First-principles data

## Pb3Sn2SeTe4 in R-3m, No. 166, +0.8% biaxial strain in the (11-20) plane
HSE06 results
cell volume per atom: 32.9 Å³/atom